Simulation summary

Cl in the symmetric tilt Σ3(112)/[1-10] GB of fcc Rh (one solute atom per 0.71 nm²) was studied in r2SCAN (remark: not checked against measurements), where its free-surface segregation energy from a substitutional site in bulk Rh (negative if bound) (solute at its most stable site on either fracture surface) equals -5.33 eV.